With RPBE, we obtain for Cu3In2AlO6 (C2/m) (remark: doubtful) a hole conductivity effective mass (directional harmonic mean) of 3.986 m0.
With DFT (LDA), we obtain for the point defect P_{Br}⁰ in a sheet of MoPBr (36-atom cell, from the pure elements) (remark: doubtful: it includes the strain energy of another functional's geometry) a ΔEf of 0.3 eV.
With DFT-PBEsol, we obtain for an ultrathin sheet of HfSnSeS3 (remark: doubtful: it includes the strain energy of another functional's geometry) a formation enthalpy of -0.9 eV atom⁻¹.
With DFT-PBEsol, we obtain for TaNb2MoAl12 (Pmmm) a formation enthalpy of -0.4 eV atom⁻¹.